DFT results

r2SCAN predicts that Dy3InS6 in No. 58 has a stiffness matrix element C44 of 42.9 GPa, a stiffness matrix element C55 of 41.9 GPa and a stiffness matrix element C66 of 40.0 GPa.

r2SCAN+U gives BaV(SO4)2 in R-3 a stiffness matrix element C15 of 3.8 GPa.

r2SCAN predicts that AlCeCo in No. 12 has a stiffness matrix element C44 of 64.0 GPa, a stiffness matrix element C55 of 38.2 GPa, a stiffness matrix element C66 of 65.9 GPa, a stiffness matrix element C15 of -0.4 GPa, a stiffness matrix element C25 of 11.5 GPa and a stiffness matrix element C35 of -52.7 GPa.

r2SCAN+rVV10 gives Bi2Cs2SY2 in No. 139 a stiffness matrix element C11 of 88.0 GPa, a stiffness matrix element C12 of 18.8 GPa, a stiffness matrix element C13 of 6.2 GPa, a stiffness matrix element C33 of 37.3 GPa, a stiffness matrix element C44 of 4.0 GPa and a stiffness matrix element C66 of 29.5 GPa.

r2SCAN+rVV10 predicts that CdCl4Tl2 in No. 55 has a stiffness matrix element C44 of 9.7 GPa, a stiffness matrix element C55 of 13.7 GPa and a stiffness matrix element C66 of 11.7 GPa.

r2SCAN+rVV10 gives BeSb2 in No. 15 a stiffness matrix element C44 of 45.9 GPa, a stiffness matrix element C55 of 45.9 GPa, a stiffness matrix element C66 of 45.7 GPa, a stiffness matrix element C15 of 0.2 GPa, a stiffness matrix element C25 of -0.1 GPa and a stiffness matrix element C35 of 0.2 GPa.

r2SCAN predicts that Y3Au4Ga2 in C2/m has a stiffness matrix element C46 of -8.4 GPa.

r2SCAN predicts that RhSc6Zn5 in No. 65 has a stiffness matrix element C44 of 70.2 GPa, a stiffness matrix element C55 of 68.9 GPa and a stiffness matrix element C66 of 32.4 GPa.

r2SCAN+rVV10 gives BaCuMnTe3 in No. 63 a stiffness matrix element C11 of 82.3 GPa, a stiffness matrix element C12 of 38.4 GPa, a stiffness matrix element C13 of 21.1 GPa, a stiffness matrix element C22 of 43.9 GPa, a stiffness matrix element C23 of 36.1 GPa and a stiffness matrix element C33 of 71.6 GPa.

r2SCAN predicts that ZrTi3 in Pmmn has a stiffness matrix element C44 of 38.9 GPa, a stiffness matrix element C55 of 43.8 GPa and a stiffness matrix element C66 of 44.5 GPa.

r2SCAN predicts that ordered CaAuIn0.5Al1.5 in No. 8 has a stiffness matrix element C11 of 115 GPa, a stiffness matrix element C12 of 50.9 GPa, a stiffness matrix element C13 of 29.7 GPa, a stiffness matrix element C22 of 142 GPa, a stiffness matrix element C23 of 67.5 GPa and a stiffness matrix element C33 of 113 GPa.

r2SCAN predicts that BiMg4 in No. 87 has a stiffness matrix element C11 of 66.9 GPa, a stiffness matrix element C12 of 32.6 GPa, a stiffness matrix element C13 of 29.5 GPa, a stiffness matrix element C33 of 60.5 GPa, a stiffness matrix element C44 of 24.3 GPa and a stiffness matrix element C66 of 14.4 GPa.

r2SCAN gives Ba2Ga3Ni2 in No. 12 a stiffness matrix element C11 of 101 GPa, a stiffness matrix element C12 of 40.8 GPa, a stiffness matrix element C13 of 27.7 GPa, a stiffness matrix element C22 of 118 GPa, a stiffness matrix element C23 of 50.6 GPa and a stiffness matrix element C33 of 98.5 GPa.

r2SCAN gives Ag2AlBa2 in No. 15 a stiffness matrix element C44 of 10.1 GPa, a stiffness matrix element C55 of 17.6 GPa, a stiffness matrix element C66 of 11.6 GPa, a stiffness matrix element C15 of -3.9 GPa, a stiffness matrix element C25 of 0.4 GPa and a stiffness matrix element C35 of -4.1 GPa.

r2SCAN gives TaNb15 in Cmmm a stiffness matrix element C11 of 257 GPa, a stiffness matrix element C12 of 138 GPa, a stiffness matrix element C13 of 135 GPa, a stiffness matrix element C22 of 208 GPa, a stiffness matrix element C23 of 181 GPa and a stiffness matrix element C33 of 215 GPa.

r2SCAN predicts that MgSc5 in No. 8 has a stiffness matrix element C11 of 91.0 GPa, a stiffness matrix element C12 of 30.9 GPa, a stiffness matrix element C13 of 33.8 GPa, a stiffness matrix element C22 of 91.3 GPa, a stiffness matrix element C23 of 40.6 GPa and a stiffness matrix element C33 of 84.9 GPa.

r2SCAN+rVV10 gives La5SnBi4 in I4/m a stiffness matrix element C16 of 19.6 GPa.

r2SCAN predicts that CaSc2Zr3N6 in C2/m has a stiffness matrix element C44 of 169 GPa, a stiffness matrix element C55 of 161 GPa, a stiffness matrix element C66 of 157 GPa, a stiffness matrix element C15 of 9.6 GPa, a stiffness matrix element C25 of -1.4 GPa and a stiffness matrix element C35 of 4.9 GPa.

r2SCAN+U gives Fe9O10 in P-1 a stiffness matrix element C45 of -0.6 GPa, a stiffness matrix element C46 of -4.0 GPa and a stiffness matrix element C56 of -2.7 GPa.

r2SCAN gives Ge3S2SeY6 in No. 12 a stiffness matrix element C11 of 160 GPa, a stiffness matrix element C12 of 31.5 GPa, a stiffness matrix element C13 of 27.6 GPa, a stiffness matrix element C22 of 129 GPa, a stiffness matrix element C23 of 58.2 GPa and a stiffness matrix element C33 of 134 GPa.

r2SCAN gives Sc3IrPd2Al3 in P-62m a stiffness matrix element C11 of 149 GPa, a stiffness matrix element C12 of 117 GPa, a stiffness matrix element C13 of 97.7 GPa, a stiffness matrix element C33 of 183 GPa and a stiffness matrix element C44 of 44.6 GPa.

r2SCAN+rVV10 predicts that BiTe3Y4 in No. 139 has a stiffness matrix element C11 of 168 GPa, a stiffness matrix element C12 of 16.0 GPa, a stiffness matrix element C13 of 15.8 GPa, a stiffness matrix element C33 of 168 GPa, a stiffness matrix element C44 of 15.5 GPa and a stiffness matrix element C66 of 15.3 GPa.

r2SCAN gives TiMoS3 in P21/m a stiffness matrix element C46 of 14.5 GPa.

r2SCAN+rVV10 predicts that AgCu3In4Te8 in No. 1 has a stiffness matrix element C11 of 65.9 GPa, a stiffness matrix element C12 of 42.1 GPa, a stiffness matrix element C13 of 42.5 GPa, a stiffness matrix element C22 of 75.1 GPa, a stiffness matrix element C23 of 32.7 GPa and a stiffness matrix element C33 of 75.6 GPa.

r2SCAN predicts that Sr2LaBiO6 in P21/c has a stiffness matrix element C11 of 179 GPa, a stiffness matrix element C12 of 99.3 GPa, a stiffness matrix element C13 of 72.2 GPa, a stiffness matrix element C22 of 202 GPa, a stiffness matrix element C23 of 69.5 GPa and a stiffness matrix element C33 of 196 GPa.

r2SCAN+rVV10 predicts that C11H14N2OS in No. 2 has a stiffness matrix element C24 of 5.3 GPa, a stiffness matrix element C25 of 1.7 GPa, a stiffness matrix element C26 of -1.5 GPa, a stiffness matrix element C34 of 3.5 GPa, a stiffness matrix element C35 of 0.2 GPa and a stiffness matrix element C36 of 1.9 GPa.

r2SCAN gives Mg2Zr3PdPt2Al in Amm2 a stiffness matrix element C11 of 155 GPa, a stiffness matrix element C12 of 110 GPa, a stiffness matrix element C13 of 118 GPa, a stiffness matrix element C22 of 195 GPa, a stiffness matrix element C23 of 88.9 GPa and a stiffness matrix element C33 of 180 GPa.

r2SCAN+rVV10 gives GeSeF in C2/m a stiffness matrix element C44 of 10.9 GPa, a stiffness matrix element C55 of 5.4 GPa, a stiffness matrix element C66 of 10.5 GPa, a stiffness matrix element C15 of 1.8 GPa, a stiffness matrix element C25 of -2.5 GPa and a stiffness matrix element C35 of -6.6 GPa.

r2SCAN+U gives YFeGe2O7 in C2/m a stiffness matrix element C11 of 252 GPa, a stiffness matrix element C12 of 111 GPa, a stiffness matrix element C13 of 95.3 GPa, a stiffness matrix element C22 of 139 GPa, a stiffness matrix element C23 of 69.7 GPa and a stiffness matrix element C33 of 197 GPa.

r2SCAN predicts that Nb2Ni7 in No. 12 has a stiffness matrix element C44 of 115 GPa, a stiffness matrix element C55 of 42.7 GPa, a stiffness matrix element C66 of 117 GPa, a stiffness matrix element C15 of -24.3 GPa, a stiffness matrix element C25 of 35.2 GPa and a stiffness matrix element C35 of -2.6 GPa.

r2SCAN+U gives Mn5Ti(PO4)6 in P1 a stiffness matrix element C24 of -1.4 GPa, a stiffness matrix element C25 of -9.9 GPa, a stiffness matrix element C26 of 1.2 GPa, a stiffness matrix element C34 of -1.2 GPa, a stiffness matrix element C35 of -8.5 GPa and a stiffness matrix element C36 of 1.1 GPa.

r2SCAN predicts that Fe2NPSr in No. 63 has a stiffness matrix element C11 of 187 GPa, a stiffness matrix element C12 of 59.0 GPa, a stiffness matrix element C13 of 77.4 GPa, a stiffness matrix element C22 of 267 GPa, a stiffness matrix element C23 of 31.8 GPa and a stiffness matrix element C33 of 187 GPa.